Computed values

Crystal & Symmetry & Theory & Result \\
\hline
orthorhombic BaRuAl$_4$ & Pmma, No. 51 & DFT (r2SCAN) & ρλ product along the least favorable axis 42.8 ×10⁻¹⁶ Ω m² \\
monoclinic AuZn$_8$Ga$_2$ & C2/m, No. 12 & DFT (r2SCAN) & reflectivity (450 nm) 79 %; reflectivity (550 nm) 77 %; reflectivity (633 nm) 76 %; reflectivity (650 nm) 76 % \\
monoclinic Sc$_4$GaTe$_2$Se & P2/m, No. 10 & DFT (r2SCAN) & heat of formation -1.3 eV atom⁻¹ \\
monoclinic Ca$_6$PtAg$_3$ & P2$_1$/m, No. 11 & DFT (r2SCAN) & calcium 3d density of states at the Fermi energy per eV per calcium atom 0.47; platinum 5d density of states at the Fermi energy per eV per platinum atom 0.099; silver 4d density of states at the Fermi energy per eV per silver atom 0.024 \\